DFT results

1. NdHI2 [No. 160]: MACE-MPA-0+D3(BJ) (machine-learned potential) (remark: not the ground state) incompressibility 20 GPa
2. ZnCd4STe4 [No. 160]: PBEsol incompressibility 45 GPa
3. TlCoRhTi [No. 216]: r2SCAN incompressibility 162 GPa
4. PdNiCo6 [No. 6], ordered Pm structure with 67% unlike-atom pairs: SevenNet-0 (machine-learned potential) incompressibility 174 GPa
5. UAgSn [P63/mmc]: PBEsol incompressibility 102 GPa
6. Sn3Cu2AuPd6 [No. 47]: PBEsol incompressibility 167 GPa
7. IrRbS2 [No. 194]: PBEsol incompressibility 77 GPa
8. PtFe2Ti3 [No. 123]: EAM (force field) (remark: doubtful: it relaxed to a cell whose proportions differ from the given one's by over 8%) incompressibility 142 GPa
9. RhCo2Ir2Al5 [P4/mmm]: MACE-MPA-0 (machine-learned potential) incompressibility 220 GPa
10. Mg2Cd3STe4 [No. 8]: PET-OMAD-S (machine-learned potential) incompressibility 40 GPa
11. HgMg3S3Te [P3m1]: PBEsol incompressibility 51 GPa
12. PtCoW2Si2 [No. 166]: MACE-MPA-0 (machine-learned potential) (remark: doubtful: it relaxed to a cell whose proportions differ from the given one's by over 8%) incompressibility 188 GPa
13. Cu7Ag [Fm-3m], on the lattice of Pd7Ag: GFN1-xTB (tight binding) incompressibility 47 GPa
14. CrVTi [No. 74], using the TiTaCr cell parameters: PBEsol incompressibility 123 GPa
15. KNaAl2Ge2 [P4mm]: optB86b-vdW incompressibility 29 GPa
16. FePdAl2 [P4/mmm]: HSE12s incompressibility 182 GPa
17. BaLa5S8 [I-4]: r2SCAN incompressibility 70 GPa
18. Al2W5 [R-3m]: PET-MAD-S 1.6 (machine-learned potential) incompressibility 201 GPa
19. Zn4Ag5Ta [No. 123]: PBEsol incompressibility 126 GPa
20. Co4Fe4SiGe3 [No. 9]: PET-OMat-S (machine-learned potential) incompressibility 155 GPa
21. Ni2CoSi4 [No. 166]: PBEsol incompressibility 178 GPa
22. NbK3O4 [No. 121]: HSE06 incompressibility 34 GPa
23. AlAuPt2 [No. 123]: r2SCAN incompressibility 199 GPa
24. Ni2Au7 [No. 162]: PBEsol incompressibility 181 GPa